Relaxed structures from a DFT study of the reaction H2O* → OH* + H* on Mo(321) precovered with 9.0 CO per nm²

They can include metastable forms and reference structures, such as a clean host or a free molecule. Learned potentials proposed many of the starting structures, and made any amorphous part.

A slab (C10Mo66O10), relaxed in rev-vdW-DF2 with the first 30 atoms held:
86
Lattice="9.9571 0 0 -1.9914 11.1768 0 0 0 25" pbc="T T F"
Mo 0 0 6
Mo 7.966 1.863 6
Mo 5.974 3.726 6
Mo 3.983 5.588 6
Mo 1.991 7.451 6
Mo 0 9.314 6
Mo 2.987 0.532 6.841
Mo 0.996 2.395 6.841
Mo 8.961 4.258 6.841
Mo 6.97 6.121 6.841
Mo 4.978 7.983 6.841
Mo 2.987 9.846 6.841
Mo 5.974 1.065 7.683
Mo 3.983 2.927 7.683
Mo 1.991 4.79 7.683
Mo 0 6.653 7.683
Mo 7.966 8.516 7.683
Mo 5.974 10.379 7.683
Mo 8.961 1.597 8.525
Mo 6.97 3.46 8.525
Mo 4.978 5.322 8.525
Mo 2.987 7.185 8.525
Mo 0.996 9.048 8.525
Mo -0.996 10.911 8.525
Mo 3.983 0.266 9.366
Mo 1.991 2.129 9.366
Mo 0 3.992 9.366
Mo 7.966 5.854 9.366
Mo 5.974 7.717 9.366
Mo 3.983 9.58 9.366
Mo 6.978 0.799 10.202
Mo 4.979 2.649 10.214
Mo 2.988 4.513 10.173
Mo 0.993 6.382 10.217
Mo -0.985 8.238 10.183
Mo 6.979 10.105 10.194
Mo 7.992 3.182 11.028
Mo 2.008 8.768 11.034
Mo 0.028 10.656 11.018
Mo 0.031 1.32 11.055
Mo 6.014 5.021 11.059
Mo 4.018 6.916 11.082
Mo 3.031 1.852 11.908
Mo 1.001 3.696 11.92
Mo -0.967 5.595 11.921
Mo 6.958 7.452 11.877
Mo 5.007 9.303 11.906
Mo 3.026 11.132 11.91
Mo 8.047 0.421 12.694
Mo 3.983 4.261 12.728
Mo 2.053 6.016 12.682
Mo 8.098 9.714 12.693
Mo 5.992 2.297 12.755
Mo 0.101 7.984 12.751
Mo 6.901 4.734 13.548
Mo 4.964 6.628 13.505
Mo 1.081 10.454 13.535
Mo 0.97 1.006 13.62
Mo 8.841 2.949 13.663
Mo 3.033 8.434 13.672
Mo 1.872 3.489 14.216
Mo 7.783 7.167 14.349
C 7.386 1.608 14.434
C 1.41 7.258 14.422
Mo 5.904 9.227 14.444
C 7.451 10.858 14.422
Mo 3.905 1.933 14.507
C 5.238 3.785 14.453
Mo -0.079 5.635 14.533
Mo 3.847 11.125 14.484
C 1.677 10.979 15.307
C 8.935 3.819 15.423
C 3.929 8.71 15.402
O 6.994 1.26 15.6
C 0.999 1.566 15.583
O 4.91 3.339 15.627
O 1.115 6.831 15.628
O 7.009 10.548 15.589
C 6.454 6.442 15.695
C -1.384 8.232 15.909
O 4.343 0.382 16.198
O 4.685 8.938 16.344
O 9.157 4.467 16.422
O 5.764 6.094 16.575
O 0.977 1.71 16.739
O -0.941 8.779 16.819
